First-principles data

compound, symmetry, system, theory, result
Na2LiSb, F-43m, -, HSE06 with spin-orbit coupling, excess of the least direct gap over the band gap by HSE06 with spin-orbit coupling 0.42 eV; narrowing of HSE06's band gap by spin-orbit coupling 0.21 eV
Bi5Ir3Mo12O48, P1, -, r2SCAN meta-GGA, net moment 0.00 μB per atom
ZnBeO₂, "I4̄2d, No. 122", -, r2SCAN meta-GGA, bulk modulus 183 GPa
Ti₃W, "P2₁/m, No. 11", -, r2SCAN meta-GGA, bulk modulus 137 GPa
Ca₆La₅InGa₁₈O₆S₃₆, "P1, No. 1", -, HSE06 hybrid DFT, net moment 0.00 μB per atom
TaV₂Ge₂C₂, "P3̄m1, No. 164", -, DFT (PBEsol), bulk modulus 193 GPa
KSc₂₀Se₃₀, "P2/m, No. 10", -, r2SCAN meta-GGA, calculated band gap 0.00 eV
MgBe₇Si₈P₁₆, "P4̄, No. 81", (111) surface, r2SCAN meta-GGA, surface energy 1.26 J/m²
HoNi₄In, "Cmmm, No. 65", (010) surface, r2SCAN meta-GGA, adsorption energy of whole NH3 in r2SCAN -0.75 eV
LuHf₂Pt₃Sn₂Bi, "C222₁, No. 20", (010) surface, r2SCAN meta-GGA, surface energy 1.58 J/m²
CoPd₉, "P4/mmm, No. 123", -, r2SCAN meta-GGA, largest atomic moment 2.29 μB; magnetisation 0.43 T; size of the spin polarisation at Fermi level 68 %; lead of parallel spins over the best other order 35 meV per magnetic atom
stannite-type Cu₂HgSiTe₄, -, -, HSE06 hybrid DFT, calculated least direct gap 0.88 eV; calculated band gap with spin-orbit coupling 0.62 eV
Na₃ReO₅, "P3₁21, No. 152", -, r2SCAN meta-GGA, hole self-trapping energy 1.22 eV; depth of the self-trapped hole's level 2.74 eV
Ni12P5, I4/m, "(132) surface, no spin", r2SCAN meta-GGA, surface energy 1.59 J/m²
Ag₁₇Bi, "C2/m, No. 12", -, r2SCAN meta-GGA, net moment 0.00 μB per atom
Ni₃GaSi₅, "C2/c, No. 15", -, r2SCAN meta-GGA, bulk modulus 163 GPa
La₁₁Cr₄ThN₂₀, "P4, No. 75", -, r2SCAN meta-GGA, density 7.01 g/cm³; energy above competing phases 9 meV/atom; cohesive energy 5.83 eV/atom; states at Fermi level 0.21 per eV per atom
Li17In21O40, Cm, -, HSE06 hybrid DFT, calculated band gap 3.15 eV
IrSbSi₂₂O₄₈, "C2/m, No. 12", -, r2SCAN0, volume 7.9 Å³ per atom
CoPd₂Sn₃Te₃, "Pca2₁, No. 29", -, r2SCAN meta-GGA, energy of formation -0.31 eV per atom
Ba3Lu2O5I2, I4/mmm, -, DD-r2SCANH with spin-orbit coupling, excess of the least direct gap over the band gap by DD-r2SCANH 0.01 eV
Re3B4, P63/mmc, (10-11) surface, DFT (PBEsol), surface energy 3.76 J/m²
Mg₇Zn₁₀As₂Te₁₄, "Fmm2, No. 42", -, r2SCAN meta-GGA, volume 29.2 Å³ per atom
PtInSn, "P4/mbm, No. 127", -, r2SCAN meta-GGA, calculated band gap 0.00 eV